Calculated properties

RPBE//r2SCAN+rVV10 run on initially bare Au(111), after adsorbing 27.5 F per nm², reaction 1/2 F2(g) → F(surface), 0.87 nm² cell (remark: r2SCAN+rVV10 missed its lab check; a rebuilt layer, which a real surface needn't reach) finished: mean reaction energy between zero coverage and this coverage = -1.29 eV, incremental reaction energy, averaged from 20.6 per nm² up to this coverage = -1.21 eV